Computed values

formula, space group, method, result
Tl₃MnCl₅, I4/mcm, r2SCAN+U+rVV10, conduction-band density-of-states effective mass 1.7 m_e; conduction-band effective DOS at 300 K 5.5e+19 per cm³; spacing of the two lowest conduction bands in the spin channel of the CBM 0.43 eV; effective mass of holes 1.1 m_e; DOS effective mass m*_DOS (holes) 3.4 m_e; valence band effective density of states Nv at 300 K 1.6e+20 per cm³
Dy₂HfS₅, Pnma, r2SCAN, conduction-band density-of-states effective mass 0.72 m_e; conduction-band effective DOS at 300 K 1.5e+19 per cm³; energy distance from the lowest conduction band to the next 0.40 eV; effective mass of holes 0.71 m_e; DOS effective mass m*_DOS (holes) 0.68 m_e; valence band effective density of states Nv at 300 K 1.4e+19 per cm³
Y5GaSi2, I4/mcm, r2SCAN, occupation n_3p per Si atom 3.1; EF-referenced center of mass of the occupied Si 3p partial DOS -2.51 eV
V₂OF₅, P1, HSE06, calculated energy gap 2.90 eV